With GGA-PBEsol, we obtain for a neutral Hg vacancy (next to 3 S and 1 Se) in Hg2Zn4S5Se in Cm (36-atom cell, from the pure elements) a formation energy of 2.06 eV.
With DFT-LDA, we obtain for a neutral V_Mo center (site 2 of 6) in monoclinic Li2Mo6P3Cl3 in Pm (vs. pure elements, 28 atoms/cell) (remark: doubtful: it includes the strain energy of another functional's geometry) a formation energy of 1.14 eV.
With PET-OMAD-S (machine-learned potential), we obtain for a neutral Pd_S center in tetragonal tetrapalladium sulfide in P-42_1c (40-atom host supercell, Pd-rich regime) a formation energy of 1.76 eV.
Calculations on a neutral H_i center in hexagonal TaMoC2 in P-6m2 (vs. pure elements, 36 atoms/cell) with r²SCAN yield a formation energy of -0.26 eV.
Calculations on a neutral v_O center (site 1 of 4) in orthorhombic WTi2VO8 in Cmm2 (vs. pure elements, 24 atoms/cell) with r²SCAN (remark: doubtful: it includes the strain energy of another functional's geometry) yield a formation energy of 5.09 eV.
With PET-OMat-S (machine-learned potential), we obtain for a neutral Si_i center in β-silicon nitride (28-atom host supercell, Si-rich regime) a formation energy of 6.32 eV.
With DFT-LDA, we obtain for a neutral In_P center in tetragonal ordered InP0.5Sb0.5 in P-4m2 (vs. pure elements, 32 atoms/cell) a formation energy of 1.62 eV.
Calculations on a neutral C_i center in rhombohedral ordered Ta0.5Nb0.5C in R-3m (vs. pure elements, 28 atoms/cell) with MACE-MPA-0 (machine-learned potential) yield a formation energy of 4.90 eV.
Calculations on a neutral Ga_In center in InGaO3 II (vs. pure elements, 30 atoms/cell) with GGA-PBEsol yield a formation energy of -0.32 eV.
Calculations on a neutral N vacancy (next to 4 Mo and 2 W) in WMoN2 in Cmce (32-atom cell, from the pure elements) with PET-MAD-S 1.6 (machine-learned potential) yield a formation energy of 2.04 eV.
Calculations on a neutral N_i center in monoclinic TiMoAl6 in C2/m (vs. pure elements, 24 atoms/cell) with MACE-MPA-0 (machine-learned potential) yield a formation energy of -0.94 eV.
With GGA-PBEsol, we obtain for a neutral V_W center in monoclinic Ta2WC3 in P2_1/m (vs. pure elements, 24 atoms/cell) (remark: doubtful) a formation energy of 1.68 eV.
With r²SCAN, we obtain for a neutral La vacancy in La4Sb3 in I-43d (28-atom cell, La-rich) (remark: doubtful: it includes the strain energy of another functional's geometry) a formation energy of 1.70 eV.
With MACE-MPA-0 (machine-learned potential), we obtain for a neutral V_O center (site 1 of 2) in rhombohedral Li2TaNbO6 in R3 (vs. pure elements, 40 atoms/cell) a formation energy of 5.07 eV.
Calculations on a neutral O vacancy (next to 2 Ge and 1 Sn) in SnGeO4 in Pmn21 (24-atom cell, from the pure elements) with MACE-MPA-0 (machine-learned potential) yield a formation energy of 4.29 eV.
Calculations on a neutral V_Zr center (site 1 of 2) in tetragonal ordered Hf0.25Zr0.75O2 in P-42m (vs. pure elements, 24 atoms/cell) with GGA-PBEsol yield a formation energy of 16.52 eV.
With GGA-PBEsol, we obtain for a neutral Se_i center in monoclinic CdZn3S2Se2 in Cm (+2.4% biaxial epitaxial strain on (11-20) (ordered-phase indexing), 32-atom simulation cell, elemental phases as reference) a formation energy of 1.69 eV.
Calculations on a neutral N_C center in trigonal Ta4CN in P-3m1 (vs. pure elements, 24 atoms/cell) with GGA-PBEsol yield a formation energy of -0.92 eV.
Calculations on a neutral V_O center (next to 1 Ga and 3 In) in hexagonal In2GaAlO6 in P-6m2 (vs. pure elements, 30 atoms/cell) with MACE-MPA-0 (machine-learned potential) yield a formation energy of 4.79 eV.
Calculations on a neutral V_Te center in tetragonal tellurium dioxide in P4_32_12 (24-atom host supercell, Te-rich regime) with PBE+D3 yield a formation energy of 6.40 eV.
Calculations on a neutral V_Li center (6-fold site) in hexagonal lithium nitride in P6/mmm (32-atom host supercell, Li-rich regime) with GGA-PBEsol yield a formation energy of 1.33 eV.
Calculations on a neutral P_Al center in 2H-aluminum phosphide (36-atom host supercell, P-rich regime) with DFT-LDA yield a formation energy of 1.59 eV.
Calculations on a neutral Te vacancy (6-fold site) in SnGe2SeTe2 in P3m1 (24-atom cell, from the pure elements) with GGA-PBEsol yield a formation energy of 1.85 eV.
With r²SCAN+rVV10+SOC, we obtain for a neutral Kr_i center in monoclinic Sn2Si3C4Ge in Cm (vs. pure elements, 30 atoms/cell) (remark: doubtful: it includes the strain energy of another functional's geometry) a formation energy of 6.49 eV.
With GGA-PBE, we obtain for a neutral Co_Si center in fluorite-type cobalt disilicide in Fm-3m (48-atom host supercell, Si-rich regime) a formation energy of 2.45 eV.
With LAK, we obtain for a neutral V_F center in rhombohedral ordered Rb0.5Na0.5F in R-3m (vs. pure elements, 28 atoms/cell) (remark: doubtful: it includes the strain energy of another functional's geometry) a formation energy of 6.73 eV.
With r²SCAN, we obtain for a neutral W vacancy in TiWSi4 in F222 (36-atom cell, from the pure elements) a formation energy of 2.82 eV.
With PET-MAD-S 1.6 (machine-learned potential), we obtain for a neutral V_Se center (site 2 of 4) in monoclinic SnGe5Se6 in Pm (vs. pure elements, 24 atoms/cell) a formation energy of 2.14 eV.
Calculations on a neutral Nb_Y center (site 2 of 2) in monoclinic Y2TaNbO8 in P2 (vs. pure elements, 24 atoms/cell) with TPSS (remark: doubtful: it includes the strain energy of another functional's geometry) yield a formation energy of 5.56 eV.
With vdW-DF-cx, we obtain for a neutral V_Si center (next to 3 Si and 1 Sn) in rhombohedral SnCSi6 in R3m (vs. pure elements, 32 atoms/cell) (remark: doubtful: it includes the strain energy of another functional's geometry) a formation energy of 1.28 eV.
Calculations on a neutral Te-on-Mo antisite in WMoTe4 in P-6m2 (24-atom cell, from the pure elements) with rev-vdW-DF2 yield a formation energy of 3.27 eV.
Calculations on a neutral Al vacancy (site 1 of 3) in PdZnAl6 in Pmmm (32-atom cell, from the pure elements) with MACE-MPA-0 (machine-learned potential) yield a formation energy of 0.59 eV.